{"formula": "methylated amorphous SiO2 (a model of SiOCH), with 2.8 Si-CH3 and 1.4 OH per nm²", "case": "reaction O-H* + SiH3(NiPr2) → O-SiH3* + HNiPr2 (SiH3(NiPr2) = (diisopropylamino)silane), 1.45 nm² cell, gas at 10 Pa", "xc": "transition-state theory on optB88-vdW//r2SCAN+rVV10", "remark": "r2SCAN+rVV10 missed its lab check on sticking probabilities; one patch of a glass that a learned potential made; the slab may have a lower form", "log10 of net reaction events per site per second at 150 °C, disregarding competing reactions": 3.7, "log10 of net reaction events per site per second at 250 °C, disregarding competing reactions": 2.5, "log10 of net reaction events per site per second at 350 °C, disregarding competing reactions": 1.6, "log10 of net reaction events per site per second at 450 °C, disregarding competing reactions": 1.0}